| Compound | Symmetry | System | Functional | Remark | Result |
|---|---|---|---|---|---|
| solid La(C13H28N3)3 (C13H28N3 has SMILES CC(C)N=C([N-]C(C)C)N(C(C)C)C(C)C) | - | molecular crystal, space group P21/c, 4 formula units per primitive cell, hypothetical packing copied from the Ce analogue | rev-vdW-DF2 | - | ρ 1.196 g/cm³; unique-axis cell parameter 19.580 Å |
| t-HfO2:Ho (P42/nmc) with 18.8% Ho on the cation sublattice and 4.69% charge-compensating V_O on the O sublattice | - | zero stress, one Hf26Ho6O61 special quasirandom structure (SQS) | r²SCAN+rVV10 | the tetragonal cell is distorted, and is tetragonal only on average; nearer to cubic than to tetragonal | mass density 10.217 g/cm³; effective IR-active phonon frequency 245 cm-1 |
| HfO2:Ba (Pca2₁, 6.25% cation-site substitution, 3.12% of O sites vacant for charge balance) | - | (111) film, +2% biaxial strain, one Hf30Ba2O62 SQS | r²SCAN+rVV10 | - | mass density 10.018 g/cm³; effective IR-active phonon frequency 254 cm-1 |
| Ti54Al36C10 in the amorphous state | - | liquid-quenched | PBEsol | some light atoms bonded to each other; a learned potential made the glass | mass density 3.97 g/cm³ |
| Ta (tantalum metal) | Im-3m | randomly placed Ru atoms on Ta sites, c = 3.0/100 per lattice site | PBEsol | - | ρ 17.1 g/cm³; volume dilatation referred to a perfect lattice of as many sites (uncertain by no less than 0.5 percentage points) -0.8 % |
| Mo36Si24O40 in the amorphous state | - | liquid-quenched | PBEsol | its elements have begun to separate, so it may depend on the cell's size; a learned potential made the glass | mass density 5.76 g/cm³ |
| Ru36Si54N10 in the amorphous state | - | liquid-quenched | PBEsol | a learned potential made the glass | mass density 6.59 g/cm³ |
| amorphous Ru36Si54O10 | - | melt-quenched | PBEsol | its elements have begun to separate, so it may depend on the cell's size; a learned potential made the glass | mass density 6.32 g/cm³ |
| Ru (ruthenium metal) | P63/mmc | randomly placed S atoms on Ru sites, c = 3.1/100 per lattice site | PBEsol | - | ρ 12.4 g/cm³; volume dilatation referred to a perfect lattice of as many sites (uncertain by no less than 0.5 percentage points) 0.2 % |
| Rh (metallic rhodium) | Fm-3m | randomly placed Re atoms on Rh sites, c = 2.9/100 per lattice site | PBEsol | - | ρ 13.0 g/cm³; volume dilatation referred to a perfect lattice of as many sites (uncertain by no less than 0.5 percentage points) 0.2 % |
| NiAl (nickel monoaluminide) | Pm-3m | randomly placed V atoms on Al sites, 24% of Al sites or 11.8 defects per 100 total sites, initial magnetic moments parallel | PBEsol | - | ρ 6.44 g/cm³; volume dilatation referred to a perfect lattice of as many sites (uncertain by no less than 0.5 percentage points) 0.9 % |
| TiSi2 (titanium disilicide) | Fddd | randomly placed S atoms on Si sites, Si-site fraction 4%, overall site fraction 2.9/100 | PBEsol | - | ρ 4.20 g/cm³; volume dilatation referred to a perfect lattice of as many sites (uncertain by no less than 0.5 percentage points) -0.1 % |